First-principles data

Task: estimate the HSE06 hybrid DFT result for ordered Hf0.5Zr2.5C2 (100) (C2/m, No. 12) (6.9 Å thick film) (remark: doubtful).
Answer: work function 3.02 eV

Q: What does r2SCAN meta-GGA give for the (110) surface of V5W4Ru (P4/mmm) (8.6 Å film)?
A: The work function is 4.81 eV.

Task: estimate the r2SCAN meta-GGA result for the (11-20) surface of RuCo2PtAl4 (R-3m) (4.1 Å film) (remark: doubtful).
Answer: work function 4.84 eV

Task: estimate the HSE06 hybrid DFT result for Sn6CuAu2Ni3 (10-10) (P-31m, No. 162) (12.2 Å thick film).
Answer: work function 4.54 eV

Task: estimate the HSE06 hybrid DFT result for the (110) surface of Mg3IrAu2 (P4/mmm) (11.0 Å film).
Answer: work function 4.22 eV

Q: What does r2SCAN meta-GGA give for the (101) surface of Ba3Sr4 (I4/mmm) (4.7 Å film)?
A: The work function is 2.47 eV.

Task: estimate the HSE06 hybrid DFT result for Zn6Mg6Ca (10-11) (P6/mmm, No. 191) (12.6 Å thick film).
Answer: work function 3.83 eV

Task: estimate the DFT (PBEsol) result for SnIn4 (001) (P4/nbm, No. 125) (13.1 Å thick film).
Answer: work function 4.02 eV